At the r²SCAN level, CoCuCa2N2 [Pmmm] (at 300 kelvin) shows a median free path (heat carriers) of 22 nm, a median speed (heat carriers) of 3.6 km/s and a median lifetime (heat carriers) of 6.7 ps.

According to r²SCAN, CdCuAgSiS4 [I-4] (at 300 kelvin) has a median free path (heat carriers) of 60 nm, a median speed (heat carriers) of 1.9 km/s and a median lifetime (heat carriers) of 27 ps.